DFT results

We ran r²SCAN on MoFe3Au3ZnSn (P3m1) and found that its volumetric mass density is 12.31 g/cm³, its formation energy with respect to competing phases is 222 meV per atom, its crystal binding energy relative to isolated atoms is 3.71 eV atom⁻¹ and its DOS at EF is 0.36 per eV per atom.

When Na3LuBr6 (C2/m, #12) (treated as non-magnetic) is calculated with r²SCAN+rVV10, the volumetric mass density is 4.07 g/cm³ and the crystal binding energy relative to isolated atoms is 3.59 eV atom⁻¹.

We ran r²SCAN+U on ScTiOsO6 (P321, #150) and found that its volumetric mass density is 6.28 g/cm³ and its formation energy with respect to competing phases is 2 meV per atom.

We ran r²SCAN+rVV10 on In2WO5(O2) (Pna21, #33) and found that its volumetric mass density is 7.80 g/cm³, its formation energy with respect to competing phases is 155 meV per atom and its crystal binding energy relative to isolated atoms is 5.11 eV atom⁻¹.

When K2MgMn2P2F2 (I4/mmm, #139) is calculated with r²SCAN, the volumetric mass density is 3.41 g/cm³, the formation energy with respect to competing phases is 45 meV per atom and the crystal binding energy relative to isolated atoms is 3.76 eV atom⁻¹.

We ran r²SCAN on TmScS3 (Pnma, #62) and found that its volumetric mass density is 4.94 g/cm³ and its formation energy with respect to competing phases is 29 meV per atom.

When Cr4SeS5 (C2, #5) is calculated with r²SCAN+rVV10, the volumetric mass density is 4.30 g/cm³, the formation energy with respect to competing phases is 85 meV per atom and the crystal binding energy relative to isolated atoms is 4.24 eV atom⁻¹.

We ran r²SCAN+rVV10 on Pt3Se2 (P21/m) and found that its volumetric mass density is 13.11 g/cm³, its formation energy with respect to competing phases is 91 meV per atom, its crystal binding energy relative to isolated atoms is 4.99 eV atom⁻¹ and its DOS at EF is 0.63 per eV per atom.

When Ga2TaTe5 (P-1) is calculated with r²SCAN+rVV10, the volumetric mass density is 6.47 g/cm³, the formation energy with respect to competing phases is 61 meV per atom, the crystal binding energy relative to isolated atoms is 3.70 eV atom⁻¹ and the DOS at EF is 0.27 per eV per atom.

We ran r²SCAN on SrI2 (Pbca, #61) and found that its volumetric mass density is 4.43 g/cm³, its formation energy with respect to competing phases is 9 meV per atom and its crystal binding energy relative to isolated atoms is 3.38 eV atom⁻¹. Experimentally, SrI2 (Pbca) has a density of 4.55 g/cm³ and a cohesive energy of 234.3 kcal/mol (298 K).

We ran r²SCAN+U+rVV10 on Ni2Fe2O3(TeO3)2 (P321, #150) and found that its volumetric mass density is 5.40 g/cm³ and its formation energy with respect to competing phases is 52 meV per atom.

We ran r²SCAN on Cs4(CN)I3 (Cm, #8) and found that its volumetric mass density is 4.18 g/cm³, its formation energy with respect to competing phases is 42 meV per atom and its crystal binding energy relative to isolated atoms is 3.40 eV atom⁻¹.